- body-centered cubic niobium, ε<sub>biax</sub> = +1.6% in the (110) plane: r²SCAN (remark: doubtful: two programs disagree under PBEsol) 589 nm refractive index 2.955; vs expt.: unstrained Nb (Im-3m): refractive index = 2.27 (at 633 nm)
- BaRhRuSn<sub>2</sub> (space group P4/nmm): SCAN (remark: doubtful) 589 nm refractive index 2.202
- WCo<sub>4</sub>Ti<sub>5</sub> (space group P4/mmm): GGA-PBEsol (remark: doubtful: two programs disagree under PBEsol) 589 nm refractive index 3.846, absorption index k at 589 nm 3.464, absorption index k at 193 nm 2.426
- Ti<sub>2</sub>Ru<sub>2</sub>In (space group P4/mbm), cell parameters taken from Ti<sub>2</sub>Ni<sub>2</sub>In: r²SCAN (remark: doubtful: two programs disagree under PBEsol) 589 nm refractive index 3.191, absorption index k at 193 nm 2.591
- InBiSb<sub>2</sub>S<sub>3</sub>Te<sub>3</sub> (space group Cm), Cm atomic arrangement with 100% mixed pairs: PBE0 (remark: doubtful) 589 nm refractive index 5.594
- NbCo2Si (space group Fm-3m): r²SCAN (remark: doubtful: two programs disagree under PBEsol) 589 nm refractive index 5.122
- SrAuNiBiSb (space group P4/nmm): SG4 (remark: doubtful) 589 nm refractive index 2.652
- ReFe<sub>4</sub>Co<sub>4</sub>Ni (space group P4mm): GGA-PBEsol (remark: doubtful) 589 nm refractive index 3.563, absorption index k at 589 nm 4.294, absorption index k at 193 nm 1.889
- TiMoNiRu<sub>5</sub> (space group Pmm2): GGA-PBEsol (remark: doubtful: two programs disagree under PBEsol) 589 nm refractive index 3.752, absorption index k at 589 nm 5.359, absorption index k at 193 nm 2.607
- ZnSc2SnO6 (space group R3): HSE06+BSE (remark: doubtful: differences from other cells or methods may come from unequal k-meshes, smearings or other settings) 589 nm refractive index 2.115
- Pb<sub>3</sub>Hg<sub>3</sub>S<sub>2</sub>Te<sub>4</sub> (space group P4mm): r²SCAN (remark: doubtful: two programs disagree under PBEsol) 589 nm refractive index 3.531, absorption index k at 589 nm 3.335
- CsSbN<sub>2</sub> (space group Fd-3m): GGA-PBEsol (remark: doubtful: two programs disagree under PBEsol) 589 nm refractive index 2.791, absorption index k at 589 nm 0.559